NH2 adsorbed on Ni-terminated δ-Ni2Si(100) (axes b < a < c) (in-plane cell area 1.05 nm²) was studied in rev-vdW-DF2, where its work function at a coverage of 7.6 per nm² equals 2.80 eV, its Δq_Bader per adsorbate (mean, negative for electron gain) at 7.6 nm⁻² equals -0.55 e, its work function at a coverage of 9.6 per nm² equals 2.86 eV and its Δq_Bader per adsorbate (mean, negative for electron gain) at 9.6 nm⁻² equals -0.60 e.

initially clean Al(100) after adsorption of 12.6 F atoms per nm² (surface area of 1.27 nm² per cell) was studied in RPBE//r²SCAN+rVV10 (remark: a rebuilt layer, which a real surface needn't reach; r2SCAN+rVV10 missed its lab check on level shifts), where its electronic work function equals 3.98 eV and its work function change relative to the unmodified surface equals -0.26 eV.

An unsupported 1.2-nm-thick nanosheet with (110) faces, made of cobalt monoaluminide (Pm-3m) (thickness of 6 atomic planes) was studied in r²SCAN on rescaled PBEsol geometries (remark: this method missed its lab check on elements' work functions), where its workfunction ϕ equals 4.92 eV.

initially clean Cu(100) after adsorption of 11.8 N atoms per nm² (surface area of 1.01 nm² per cell) was studied in r²SCAN+rVV10 (remark: the slab may be too thin; this method missed its lab check on level shifts), where its electronic work function equals 4.62 eV and its work function change relative to the unmodified surface equals 0.03 eV.